{"compound": "Sn4SbAs3S2Te8", "space_group": "Cm", "method": "rev-vdW-DF2", "ρ [g/cm³]": 6.090, "average nearest-neighbour interatomic distance [Å]": 2.888, "unit-cell parameter a [Å]": 34.50, "cell length b [Å]": 4.211, "unit-cell parameter c [Å]": 7.320, "conventional unit cell angle β [°]": 102.2}
{"compound": "Np4S3O", "space_group": "Pm-3m", "method": "DFT (PBEsol)", "ρ [g/cm³]": 11.94, "average nearest-neighbour interatomic distance [Å]": 2.641, "unit-cell parameter a [Å]": 5.283, "mean nearest-neighbour (NN) distance of sulfur for a coordination number of 6 [Å]": 2.641, "mean nearest-neighbour (NN) distance of oxygen for a coordination number of 6 [Å]": 2.641}
{"compound": "LaLuTa2N4O2", "space_group": "Fmm2", "method": "r2SCAN meta-GGA", "ρ [g/cm³]": 10.06, "average nearest-neighbour interatomic distance [Å]": 2.100, "unit-cell parameter a [Å]": 7.791, "cell length b [Å]": 7.844, "unit-cell parameter c [Å]": 8.249, "mean nearest-neighbour (NN) distance of lanthanum for a coordination number of 8 [Å]": 2.675}
{"compound": "LaRuRhSiP", "space_group": "C2", "method": "r2SCAN meta-GGA", "ρ [g/cm³]": 7.728, "average nearest-neighbour interatomic distance [Å]": 2.533, "mean nearest-neighbour (NN) distance of ruthenium for a coordination number of 4 [Å]": 2.381, "mean nearest-neighbour (NN) distance of rhodium for a coordination number of 4 [Å]": 2.381}
{"compound": "GaAl7Zn2Pd6Sr4", "space_group": "I-42m", "method": "r2SCAN meta-GGA", "ρ [g/cm³]": 5.663, "average nearest-neighbour interatomic distance [Å]": 2.720, "unit-cell parameter a [Å]": 6.247, "unit-cell parameter c [Å]": 20.71, "mean nearest-neighbour (NN) distance of gallium for a coordination number of 4 [Å]": 2.581, "mean nearest-neighbour (NN) distance of aluminum for a coordination number of 4 [Å]": 2.562}
{"compound": "RbKMg2BiSb", "space_group": "Imm2", "method": "r2SCAN meta-GGA", "ρ [g/cm³]": 4.101, "average nearest-neighbour interatomic distance [Å]": 3.192, "unit-cell parameter a [Å]": 6.917, "cell length b [Å]": 6.920, "unit-cell parameter c [Å]": 17.05, "mean nearest-neighbour (NN) distance of bismuth for a coordination number of 4 [Å]": 2.990}
{"compound": "Nb2Si2BiSb", "space_group": "P4mm", "method": "r2SCAN meta-GGA", "ρ [g/cm³]": 8.382, "average nearest-neighbour interatomic distance [Å]": 2.722, "mean nearest-neighbour (NN) distance of antimony for a coordination number of 9 [Å]": 3.101, "mean nearest-neighbour (NN) distance of bismuth for a coordination number of 9 [Å]": 3.107}
{"compound": "Ti3Zr3N", "space_group": "P1", "method": "r2SCAN meta-GGA", "ρ [g/cm³]": 5.660, "average nearest-neighbour interatomic distance [Å]": 2.150, "unit-cell parameter a [Å]": 4.944, "cell length b [Å]": 5.234, "unit-cell parameter c [Å]": 5.510, "mean nearest-neighbor distance d_NN(Zr) [Å]": 2.236}
{"compound": "ScTaAu8", "space_group": "P4/m", "method": "r2SCAN meta-GGA", "ρ [g/cm³]": 17.14, "average nearest-neighbour interatomic distance [Å]": 2.849, "unit-cell parameter a [Å]": 6.551, "unit-cell parameter c [Å]": 4.069, "mean nearest-neighbour (NN) distance of tantalum for a coordination number of 12 [Å]": 2.882, "mean nearest-neighbour (NN) distance of scandium for a coordination number of 12 [Å]": 2.912}
{"compound": "Zn6S2TeSe3", "space_group": "P1", "method": "HSE06 hybrid DFT", "ρ [g/cm³]": 4.959, "average nearest-neighbour interatomic distance [Å]": 2.408, "unit-cell parameter a [Å]": 6.948, "cell length b [Å]": 6.960, "unit-cell parameter c [Å]": 6.960, "mean nearest-neighbour (NN) distance of selenium for a coordination number of 4 [Å]": 2.475}
{"compound": "RbKCs2Te6", "space_group": "Cm", "method": "HSE06 hybrid DFT", "ρ [g/cm³]": 4.348, "average nearest-neighbour interatomic distance [Å]": 3.172, "unit-cell parameter a [Å]": 11.79, "cell length b [Å]": 8.720, "unit-cell parameter c [Å]": 8.588, "conventional unit cell angle β [°]": 90.06}
{"compound": "Co2AsPS2", "space_group": "Pm", "method": "r2SCAN meta-GGA", "ρ [g/cm³]": 5.671, "average nearest-neighbour interatomic distance [Å]": 2.227, "mean nearest-neighbour (NN) distance of phosphorus for a coordination number of 4 [Å]": 2.237, "mean nearest-neighbour (NN) distance of arsenic for a coordination number of 4 [Å]": 2.295}